r2SCAN+rVV10 with HSE06 band edges gives a BaZnOS(010)/InP(110) heterostructure, coincidence cell 2 a valence offset (film less substrate) of -1.38 eV and a conduction offset (film less substrate) of 0.615 eV. r2SCAN+rVV10 with HSE06 band edges predicts that a GeSb<sub>2</sub>Te<sub>4</sub>(0001)/SrIn<sub>2</sub>P<sub>2</sub>(0001) heterostructure has a valence offset (film less substrate) of 0.0353 eV and a conduction offset (film less substrate) of -0.740 eV. r2SCAN+rVV10 gives WS<sub>2</sub> monolayer supported on Pd(111) a unrelaxed work of separation of 1.25 J/m², a spacing of 2.30 Å, a work function of the contact of 5.34 eV and a change of vacuum level on adding the sheet of -0.471 eV. r2SCAN+rVV10 gives a Ta<sub>2</sub>O<sub>5</sub>(100)/TlF(100) stack a work of separation of 0.758 J/m², a shortest distance across of 2.08 Å and an interface dipole of 1.96 eV. r2SCAN+rVV10 predicts that a TiN(100)/ThS<sub>2</sub>(100) stack (remark: this method failed a lab check: work of separation) has a work of separation of 0.892 J/m². r2SCAN+rVV10 with HSE06 band edges gives a KN<sub>3</sub>(001)/cubic CdSe(100) heterostructure a valence offset (film less substrate) of -0.348 eV and a conduction offset (film less substrate) of 3.78 eV. r2SCAN+rVV10 predicts that a Sb(01-15)/Pt<sub>2</sub>Si(100) stack has a work of separation of 1.42 J/m², a shortest distance across of 2.63 Å and a contact potential of -1.20 eV. r2SCAN+rVV10 gives a NaHF<sub>2</sub>(01-12)/ZnO(10-10) stack a work of separation of 0.921 J/m², a shortest distance across of 2.12 Å and an interface dipole of -1.17 eV. r2SCAN predicts that α-ThSi2-type LaSi2 (I41/amd) has a shear modulus of 42 GPa and a Young's modulus of 107 GPa. r2SCAN+rVV10 gives an YSb(100)/GdVO<sub>4</sub>(110) stack (remark: this method failed a lab check: work of separation) a work of separation of 0.913 J/m². r2SCAN+rVV10 gives a PdAs<sub>2</sub>(100)/AlO<sub>2</sub>H(100) stack (remark: this method failed a lab check: work of separation) a work of separation of 0.366 J/m². r2SCAN+rVV10 with HSE06 band edges gives a MgAl<sub>2</sub>O<sub>4</sub>(110)/MgSe(100) heterostructure a valence offset (film less substrate) of -2.98 eV and a conduction offset (film less substrate) of 1.76 eV. r2SCAN+rVV10 with HSE06 band edges predicts that a HfGe<sub>2</sub>(010)/MgTi<sub>2</sub>O<sub>5</sub>(001) Schottky contact (remark: this method failed a lab check: a barrier's change between two metals on one substrate) has an electron barrier of 0.587 eV and a hole barrier of 3.86 eV. r2SCAN+rVV10 with HSE06 band edges predicts that Fm-3m HfO2(111) on Pnma GeS(100) has a valence offset (film less substrate) of -2.76 eV and a conduction offset (film less substrate) of 0.984 eV. r2SCAN+rVV10 with HSE06 band edges gives the MoSSe/MoS<sub>2</sub> vdW heterojunction an electron barrier from the lower sheet into the upper of 0.481 eV. r2SCAN+rVV10 with HSE06 band edges predicts that a CoSi<sub>2</sub>(111)/SnSe<sub>2</sub>(0001) Schottky contact (remark: this method failed a lab check: a barrier's change between two metals on one substrate) has an electron barrier of 0.186 eV and a hole barrier of 1.08 eV. r2SCAN+rVV10 with HSE06 band edges predicts that P-4m2 InGaP2(112) [zincblende (110)] on Fd-3m Si(100), fit 4 has a valence offset (film less substrate) of -0.472 eV and a conduction offset (film less substrate) of 0.193 eV. r2SCAN+rVV10 predicts that Fm-3m ScSe(100) on Pnnm CaCl2(110) (remark: this method failed a lab check: work of separation) has a work of separation of 0.465 J/m². r2SCAN+rVV10 with HSE06 band edges gives the LaOCl/ZrSeS vdW heterojunction (remark: this method failed a lab check: barrier for holes) a hole barrier from the lower sheet into the upper of 1.78 eV. r2SCAN+rVV10 predicts that an Au(100)/BaSrTi<sub>2</sub>O<sub>6</sub>(110) [perovskite (100)] stack has a shortest distance across of 2.53 Å and an interface dipole of 0.926 eV. r2SCAN+rVV10 with HSE06 band edges predicts that P4/nmm CuMnAs(100) on Pnma CuSbS2(001) (remark: this method failed a lab check: a barrier's change between two metals on one substrate) has an electron barrier of 0.825 eV and a hole barrier of 0.814 eV. r2SCAN+rVV10 gives a SrV<sub>2</sub>O<sub>6</sub>(100)/AlNbO<sub>4</sub>(001) stack a work of separation of 0.295 J/m², a shortest distance across of 1.99 Å and an interface dipole of -0.659 eV. r2SCAN+rVV10 gives a LiTa<sub>3</sub>O<sub>8</sub>(110)/CuGaS<sub>2</sub>(110) stack a work of separation of 0.570 J/m², a shortest distance across of 1.94 Å and an interface dipole of -1.75 eV. r2SCAN+rVV10 predicts that the In(101)/La<sub>2</sub>O<sub>3</sub>(0001) interface has a spacing of 2.52 Å.